First-principles data

formula	system	functional	remark	result
low-density amorphous InGaZnO$_{4}$ (5.24 g/cm³)	Ga atom (bonded to 4 O at 1.80 to 1.90 Å), defect-free, quenched sample 1	r2SCAN	such values missed their lab check; a learned potential made the glass; the sign means little, as η is near 1	nuclear quadrupole coupling constant C_Q of ⁷¹Ga 19.8 MHz; η (EFG) 1
amorphous In-Ga-Zn oxide (In:Ga:Zn = 2:3:1)	Ga atom (bonded to 4 O; 3.99 Å from the defect) at an O vacancy holding one H (charge +1; as H on metal; the missing O was bonded to 2 In, 1 Ga and 1 Zn; nearest metals Ga at 1.8 Å, In at 2.1 Å, Zn at 2.5 Å, In at 2.5 Å and In at 3.6 Å)	HSE06 on r2SCAN geometries	such values missed their lab check; a learned potential made the glass	nuclear quadrupole coupling constant C_Q of ⁷¹Ga -20.8 MHz